Calculated properties

ordered W0.5Mo0.5Ge2 in Cmmm, No. 65, (0 1 0) slab, d_slab = 4.1 Å by PET-OMAD-S (machine-learned potential) => surface energy 1.6 J m-2